1. Pt5Ag (P4/mmm): vdW-DF-C09 mean atomic volume 15.4 Å³/atom